First-principles data

| Compound | Space group | Case | Method | Surface energy [J/m2] |
|---|---|---|---|---|
| ScSbO4 | Cmmm | (010) surface | r2SCAN | 0.8 |